Computed values

Calculations on an O atom (bonded to 3 In; 3.38 Å from the defect) at an O vacancy holding one H (charge +1; as H on metal; the missing O was bonded to 2 In and 1 Ga; nearest metals Ga at 1.8 Å, In at 2.3 Å, In at 2.4 Å, Ga at 3.3 Å and Zn at 3.4 Å) in underdense amorphous InGaZnO$_4$ of density 4.75 g/cm³ with LAK on r2SCAN geometries (remark: such values missed their lab check; a learned potential made the glass) yield a ¹⁷O NMR quadrupolar coupling parameter C_Q of 5.25 MHz.